Simulation summary

1. a single Cr adatom on bare CoSi2(111), ending in a Si-Co-Si trilayer: r²SCAN+rVV10 (remark: functionals disagree on its spin) closest Si separation at the energetically most favourable adsorption site 2.46 Å, height above the topmost atom of the clean surface at the most stable adsorption site 0.96 Å, Bader charge in the most favourable adsorption site 0.76 e, unsigned Hirshfeld spin moment of the adatom in its ground-state adsorption site 3.59 μ_B